DFT results

[PBE0@PBE] monoclinic Ge₂SiN₄ (P2₁/m), +1.5% biaxial strain in the (001) plane: theoretical bandgap energy = 4.92 eV
[SevenNet-0 (machine-learned potential)] rhombohedral Al₂B₃N₅ (R3m): V/N = 7.8 Å³/atom
[DFT-r2SCAN] orthorhombic ZrTiO₄ (Pmn2₁): density ρ = 4.823 g/cm^3, mean NN distance = 1.994 angstrom, unit-cell parameter a = 3.131 angstrom, lattice parameter b = 9.470 angstrom, unit cell dimension c = 4.717 angstrom, mean bond length between the Ti site and its 6 nearest neighbours = 1.988 angstrom; vs experiment: ZrTiO4 (orthorhombic, Pbcn): density 5.15 g/cm³ (theoretical density from unit cell)
[DFT-HSE06] orthorhombic CuAgO (Cmme), +2% uniaxial strain along [001] (remark: doubtful: the step to a band edge, which was taken from another method's bands, may not hold here): theoretical lowest direct bandgap = 1.582 eV
[DFT-PBEsol] CsGeCl3 (Pm-3m), on the lattice of CsGeBr3: elastic stiffness c44 = 9.68 GPa, isotropic Poisson ratio (VRH) = 0.212, polycrystalline longitudinal elastic wave velocity vl = 3.072 km s⁻¹, transverse wave speed cT in a polycrystalline solid = 1.857 km s⁻¹, Debye temperature ΘD from the average sound velocity = 191.3 K
[DFT-PBE] NbWMo6 (Pmmm), +1.2% uniaxial strain along [100]: near-Fermi-level density of states (DOS, window half-width ≈ 0.2 eV) = 0.520 states/eV per atom, strain energy Es = 2.517 meV/atom, tension-positive uniaxial stress = 4.416 GPa
[DFT-r2SCAN] CuPt-ordered InGaSb2 (R3m), at 1 GPa: frequency of the lowest Γ-point optical mode (negative values denote imaginary frequencies) = 36.63 cm⁻¹
[DFT-PBEsol] cubic GeSnO₃ (Pm3̄m): density ρ = 6.145 g/cm^3, mean NN distance = 2.173 angstrom, unit-cell parameter a = 4.014 angstrom, mean bond length between the Ge site and its 12 nearest neighbours = 2.838 angstrom
[DFT-PBEsol] In2GaN3 (Pm), +2.4% uniaxial strain along [010]: unit-cell parameter a = 5.865 angstrom, lattice parameter b = 3.480 angstrom, unit cell dimension c = 8.330 angstrom, density ρ = 6.669 g/cm^3, mean NN distance = 2.039 angstrom, shortest Ga nearest-neighbour distance = 1.957 angstrom
[PBE0@PBE] NaPdPSe4 (I4/mcm), -1.5% biaxial strain in the (100) plane, other dimensions held: theoretical bandgap energy = 2.23 eV
[GW (G0W0 from PBE)] trigonal SnSiC₂ (P3m1), on the lattice of PbSiC2: theoretical bandgap energy = 1.64 eV
[DFT-PBE] MnO2 (P42nm), -3% biaxial strain in the (001) plane, other dimensions held: total magnetic moment per atom = 0.00 μ_B/atom
[DFT-PBE] tetragonal Ta₂MgO₆ (P4₂/mnm): formation energy from the elements = -2.85 eV atom⁻¹
[DFT (LDA)] monoclinic Al₂CoIr (P2₁): total magnetic moment per atom = 0.00 μ_B/atom
[DFT (LDA)] Cu2SSe (P3m1): formation energy from the elements = -0.22 eV atom⁻¹
[DFT-r2SCAN] monoclinic Sn₃Co₃Si (Cm), +2% biaxial strain in the (001) plane: largest Co–ligand distance in the first coordination shell = 2.999 angstrom, lattice strain perpendicular to the (001) planes = -2.556 %